Within ωB97M-V//ωB97X-D3(BJ), the gas-phase dissociation FeCpEt(CO)⁺ → FeEt(CO)⁺ (rearranged) + Cp (remark: not checked against measurements; a ground state's spin is unsure; spin-contaminated) is found to have a dissociation energy at 0 K of 3.43 eV.
the gas-phase dissociation In(hmds)⁻ → In⁻ + hmds (hmds: bis(trimethylsilyl)amido) was studied in ωB97M-V//ωB97X-D3(BJ) (remark: not checked against measurements; an atom's spin-orbit lowering may be too small), where its dissociation energy at 0 K equals 3.58 eV.
the gas-phase dissociation WClBr3⁺ → WClBr2 + Br⁺ was studied in ωB97M-V//ωB97X-D3(BJ) (remark: not checked against measurements), where its dissociation energy at 0 K equals 6.78 eV.
the gas-phase dissociation Hacnac⁻ → CH3C(O)CHC(CH3)NH⁻ + CH3 (parent molecule: 4-methylamino-3-penten-2-one) was studied in ωB97M-V//ωB97X-D3(BJ) (remark: not checked against measurements; more diffuse functions might bind the anion more; the ion is at best metastable; a dipole-bound anion wouldn't show in this basis), where its dissociation energy at 0 K equals 0.59 eV.